| Compound | Space group | System | Theory | Result |
|---|---|---|---|---|
| Al3P2Sb | I-4m2, #119 | uniaxially strained by +1% along [001] | DFT-PBEsol | strain energy E_s 0.472 meV per atom; σ (uniaxial, tension positive) 0.691 GPa |
| zirconium titanium platinum silicide ZrTiPt2Si2 | P-4m2, #115 | -2.4% biaxial strain parallel to (100) | r2SCAN+D3(BJ) | strain energy E_s 21.03 meV per atom; average in-plane stress (tensile positive) -8.236 GPa |
| magnesium zinc oxide MgZn2O3 | I-4m2, #119 | -0.75% biaxial strain parallel to (110) | rigid-ion Morse (force field) | strain energy E_s 0.317 meV per atom; average in-plane stress (tensile positive) -0.584 GPa |
| Sc2HfInC | P4/mmm | +1.5% uniaxial strain along [110] | MACE-MPA-0 (machine-learned potential) | strain energy E_s 2.502 meV per atom; σ (uniaxial, tension positive) 2.830 GPa |
| tin silicide SnSi3 | R3m, #160 | +1.6% biaxial strain parallel to (0001) | SevenNet-l3i5 (machine-learned potential) | strain energy E_s 4.609 meV per atom; average in-plane stress (tensile positive) 1.901 GPa |
| HgZnSSe | R3m, #160 | -1% biaxial strain parallel to (0001) | DFT (LDA) | strain energy E_s 1.524 meV per atom; average in-plane stress (tensile positive) -1.058 GPa |
| rocksalt InN | Fm-3m, #225 | uniaxially strained by +3% along [110], zero transverse strain | SevenNet-l3i5 (machine-learned potential) | strain energy E_s 9.256 meV per atom; σ (uniaxial, tension positive) 7.322 GPa |
| HfZrS3Se | Pm | +2% uniaxial strain along [001], other dimensions held | r2SCAN+D3(BJ) | strain energy E_s 3.940 meV per atom; σ (uniaxial, tension positive) 2.664 GPa |
| Rb2Sc2F4Br3Cl | I4mm, #107 | -3% biaxial strain parallel to (001) | MACE-MPA-0 (machine-learned potential) | strain energy E_s 19.68 meV per atom; average in-plane stress (tensile positive) -4.400 GPa |
| AlBNP | P3m1 | +1.5% biaxial strain in the (0001) plane, other dimensions held | PET-OMAD-S (machine-learned potential) | strain energy E_s 6.532 meV per atom; average in-plane stress (tensile positive) 5.912 GPa |
| barium calcium telluride Ba3CaTe4 | Cmmm, #65 | +2% biaxial strain parallel to (001) | DFT-r2SCAN | strain energy E_s 6.086 meV per atom; average in-plane stress (tensile positive) 1.153 GPa |
| roquesite (CuInS2) | - | (001) biaxial strain, ε_∥ = +3%, ε_⊥ = 0 | DFT-PBEsol | strain energy E_s 17.44 meV per atom; average in-plane stress (tensile positive) 4.206 GPa |